We ran B2GP-PLYP-D3(BJ)//ωB97X-D3(BJ) on gaseous ZrI (name: zirconium monoiodide) (remark: not checked against measurements; a ground state's spin is unsure; spin-contaminated; probably a little low, as the bonds to iodine come out too short) and found that its electron affinity (vertical) is 1.07 eV.
We ran B2GP-PLYP-D3(BJ)//ωB97X-D3(BJ) on gaseous HfCpMe (name: (cyclopentadienyl)(methyl)hafnium) (remark: not checked against measurements; spin-contaminated) and found that its electron affinity (vertical) is 0.38 eV, its EA_ad is 0.42 eV and its vertical detachment energy (VDE) of the anion is 0.42 eV.
We ran CCSD(T)//ωB97X-D3(BJ) on gaseous RhCl3 (name: rhodium trichloride) (remark: not checked against measurements; a ground state's spin is unsure; spin-contaminated) and found that its electron affinity (vertical) is 2.99 eV.
We ran ωB97M-V//ωB97X-D3(BJ) on gaseous AlCl2Br (name: bromodichloroaluminium) (remark: not checked against measurements) and found that its electron affinity (vertical) is 0.11 eV, its EA_ad is 1.31 eV and its vertical detachment energy (VDE) of the anion is 2.52 eV.
When gaseous SnFI (name: fluoroiodotin) is calculated with CCSD(T)//ωB97X-D3(BJ) (remark: not checked against measurements; probably a little low, as the bonds to iodine come out too short), the electron affinity (vertical) is 1.31 eV and the vertical detachment energy (VDE) of the anion is 1.61 eV.
We ran CCSD(T)//ωB97X-D3(BJ) on gaseous IrO (name: iridium monoxide) (remark: not checked against measurements; includes a large, rough spin-orbit shift; a ground state's spin is unsure) and found that its electron affinity (vertical) is 2.18 eV and its EA_ad is 2.19 eV.
When gaseous InHI (name: hydridoiodoindium) is calculated with CCSD(T)//ωB97X-D3(BJ) (remark: not checked against measurements; probably a little low, as the bonds to iodine come out too short), the electron affinity (vertical) is 1.77 eV and the vertical detachment energy (VDE) of the anion is 2.61 eV.
We ran r2SCAN-D4//ωB97X-D3(BJ) on gaseous MnO3 (name: manganese trioxide) (remark: not checked against measurements) and found that its electron affinity (vertical) is 3.11 eV and its EA_ad is 3.22 eV.
We ran CCSD(T)//ωB97X-D3(BJ) on gaseous CoI3 (name: cobalt triiodide) (remark: not checked against measurements; not a one-electron transition, so may not be a spectrum's first strong band; probably a little low, as the bonds to iodine come out too short) and found that its electron affinity (vertical) is 3.99 eV and its vertical detachment energy (VDE) of the anion is 4.40 eV.
We ran CCSD(T)//ωB97X-D3(BJ) on gaseous IrOCl2 (name: dichlorooxoiridium) (remark: not checked against measurements; includes a large, rough spin-orbit shift; spin-contaminated) and found that its electron affinity (vertical) is 2.51 eV.
When gaseous SbI2 (name: antimony diiodide) is calculated with ωB97M-V//ωB97X-D3(BJ) (remark: not checked against measurements; probably a little low, as the bonds to iodine come out too short), the electron affinity (vertical) is 1.94 eV.
We ran PBE0-D3(BJ)//ωB97X-D3(BJ) on gaseous Co(MeCp)2 (name: bis(methylcyclopentadienyl)cobalt) (remark: not checked against measurements) and found that its electron affinity (vertical) is 0.23 eV, its EA_ad is 0.67 eV and its vertical detachment energy (VDE) of the anion is 0.81 eV.
When gaseous W(CO)5 (name: pentacarbonyltungsten) is calculated with ωB97M-V//ωB97X-D3(BJ) (remark: not checked against measurements), the electron affinity (vertical) is 1.86 eV, the EA_ad is 2.07 eV and the vertical detachment energy (VDE) of the anion is 2.27 eV.
We ran r2SCAN-D4//ωB97X-D3(BJ) on gaseous AlF3 (name: aluminium trifluoride) (remark: not checked against measurements) and found that its electron affinity (vertical) is 0.29 eV, its EA_ad is 1.07 eV and its vertical detachment energy (VDE) of the anion is 2.21 eV.
We ran CCSD(T)//ωB97X-D3(BJ) on gaseous NiHI (name: hydridoiodonickel) (remark: not checked against measurements; probably a little low, as the bonds to iodine come out too short) and found that its electron affinity (vertical) is 2.56 eV and its vertical detachment energy (VDE) of the anion is 2.86 eV.
We ran CCSD(T)//ωB97X-D3(BJ) on gaseous CoOI2 (name: diiodooxocobalt) (remark: not checked against measurements; a ground state's spin is unsure; not a one-electron transition, so may not be a spectrum's first strong band; probably a little low, as the bonds to iodine come out too short) and found that its electron affinity (vertical) is 3.63 eV.